{"formula": "LaNiO3", "sg": "Imma", "case": "neutral Vac_O defect (5-fold site), supercell of 40 atoms", "xc": "PBEsol+DMFT", "remark": "doubtful: the result may owe much to the strain of another method's geometry", "max. long-lived d moment (PM state) [μ_B]": 1.477, "highest instantaneous on-site magnetic moment of the d electrons [μ_B]": 1.683}
{"formula": "FeCo3Ni3", "sg": "P6_3/m", "case": "neutral Vac_Co defect, supercell of 28 atoms", "xc": "PBEsol+DMFT", "max. long-lived d moment (PM state) [μ_B]": 2.508, "highest instantaneous on-site magnetic moment of the d electrons [μ_B]": 2.744}
{"formula": "Hf3TiSe8", "sg": "P-3m1", "case": "P_Se defect (site 3 of 4), 1 out of 24", "xc": "PBEsol+DMFT", "max. long-lived d moment (PM state) [μ_B]": 0.000, "highest instantaneous on-site magnetic moment of the d electrons [μ_B]": 1.464}
{"formula": "Ti4Fe5Al", "sg": "P4/mmm", "case": "(110) surface, 4.1 Å film", "xc": "PBEsol+DMFT", "max. long-lived d moment (PM state) [μ_B]": 1.091, "highest instantaneous on-site magnetic moment of the d electrons [μ_B]": 2.038, "quasiparticle mass enhancement factor m*/m_b": 1.921}
{"formula": "(1 0 0) Ni8Cu3 surface", "sg": "C2/m", "case": "thickness t = 3.8 Å", "xc": "PBEsol+DMFT", "max. long-lived d moment (PM state) [μ_B]": 0.798, "highest instantaneous on-site magnetic moment of the d electrons [μ_B]": 1.027, "quasiparticle mass enhancement factor m*/m_b": 4.750}
{"formula": "BaMnCoP2", "sg": "I-4m2", "xc": "PBEsol+DMFT", "max. long-lived d moment (PM state) [μ_B]": 0.516, "highest instantaneous on-site magnetic moment of the d electrons [μ_B]": 2.019, "quasiparticle mass enhancement factor m*/m_b": 1.447}
{"formula": "VGeSb", "case": "thin (100)-oriented layer, thickness ≈ 7 Å, indices referred to the ordered cell, Ta substituted for the outermost V", "xc": "PBEsol+DMFT", "max. long-lived d moment (PM state) [μ_B]": 0.370, "highest instantaneous on-site magnetic moment of the d electrons [μ_B]": 1.934, "quasiparticle mass enhancement factor m*/m_b": 1.139}
{"formula": "SmCoGe", "sg": "Pnma", "xc": "PBEsol+DMFT", "max. long-lived d moment (PM state) [μ_B]": 0.188, "highest instantaneous on-site magnetic moment of the d electrons [μ_B]": 1.448, "quasiparticle mass enhancement factor m*/m_b": 1.343}
{"formula": "V6GeSb", "sg": "Pm-3", "xc": "PBEsol+DMFT", "max. long-lived d moment (PM state) [μ_B]": 0.240, "highest instantaneous on-site magnetic moment of the d electrons [μ_B]": 1.899}
{"formula": "Y4Ru2Ag", "case": "(0001) film, about 8 Å thick (on the ordered crystal's own axes), with Gd for the outermost Y", "xc": "PBEsol+DMFT", "max. long-lived d moment (PM state) [μ_B]": 0.015, "highest instantaneous on-site magnetic moment of the d electrons [μ_B]": 1.460, "quasiparticle mass enhancement factor m*/m_b": 1.038}
{"formula": "Hf4Zr3TiO4", "sg": "Cm", "xc": "PBEsol+DMFT", "max. long-lived d moment (PM state) [μ_B]": 0.079, "highest instantaneous on-site magnetic moment of the d electrons [μ_B]": 1.489, "quasiparticle mass enhancement factor m*/m_b": 1.039}
{"formula": "MgRuPb2O6", "sg": "C2/m", "case": "Sb_Pb defect, 1 out of 6", "xc": "PBEsol+DMFT", "max. long-lived d moment (PM state) [μ_B]": 1.866, "highest instantaneous on-site magnetic moment of the d electrons [μ_B]": 2.342}